Sr3La2As4 (Pnma) was studied in r²SCAN, where its ρ equals 4.83 g/cm^3, its formation energy ΔEcp relative to the most competing phases equals 98 meV/atom and its cohesive energy (E_coh) equals 4.22 eV per atom.

Within r2SCAN+rVV10, the zinc aluminum arsenide Zn3AlAs3 (#12) is found to have a ρ of 5.08 g/cm^3, a formation energy ΔEcp relative to the most competing phases of 19 meV/atom and a cohesive energy (E_coh) of 2.86 eV per atom.

Fe(OH)3·H2O (#146) was studied in r2SCAN+U+rVV10, where its ρ equals 2.63 g/cm^3.

the nickel titanium nitride NiTi3N4 (#11) was studied in r²SCAN, where its ρ equals 5.16 g/cm^3, its formation energy ΔEcp relative to the most competing phases equals 93 meV/atom, its cohesive energy (E_coh) equals 6.13 eV per atom and its N(EF) equals 0.31 per eV per atom.